First-principles data

Compound & Symmetry & System & Theory & Remark & Result \\
\hline
SnSiC & Imm2 & - & PET-OMat-S (machine-learned potential) & - & formation enthalpy 0.58 eV atom⁻¹ \\
Sr2Ag2CoO2S2 & I4/mmm & - & PBEsol+DMFT & - & computed bandgap energy 0.62 eV \\
barium zinc silver nitride (Ba2ZnAgN) & P4/mmm & - & GGA-PBEsol & - & stiffness matrix element C33 93.90 GPa; stiffness matrix element C44 24.18 GPa; ħω_p (directional average) 4.633 eV; intraband plasma frequency ω_p (E ∥ ab) 3.882 eV; intraband plasma frequency ω_p (E ∥ c) 5.851 eV; product of resistivity and electron mean free path, averaged over directions 13.92 10⁻¹⁶ Ω m² \\
Zr-Co-Pt-Zn compound ZrCoPtZn & F-43m & constrained to the ZrCoNiZn lattice & HSE & - & net magnetization 0.25 Bohr magnetons per atom \\
rubidium scandium selenide (RbScSe2) & P-3m1 & - & SCAN & - & computed bandgap energy 1.84 eV \\
Cu2SiS3 & Imm2 & -1.5% (010) biaxial strain & GGA-PBEsol & - & mean atomic volume 16.8 Å^3/atom \\
Ni-In-Sn compound Ni3In2Sn & P6/mmm & - & GGA-PBEsol & - & mean atomic volume 16.7 Å^3/atom \\
ordered GeS0.5Se0.25Te0.25 & Cm & - & LDA (VWN) & doubtful: the gap is so narrow that the bands may be inverted & electron effective mass m* 0.13 m0 \\